Simulation summary

HSE06 predicts that Sc_Hf-S_O in monoclinic HfO₂ (space group P2₁/c, #14) (remark: a level of S_O–Sc_Hf may be missing) has a net spin moment (charge +3) of 0 μB, a net spin moment (charge +1) of 0 μB and a net spin moment (charge -1) of 0 μB.
HSE06 predicts that Zn_Si-As_Si in Si has a net spin moment (charge 0) of 1 μB and a net spin moment (charge -1) of 0 μB.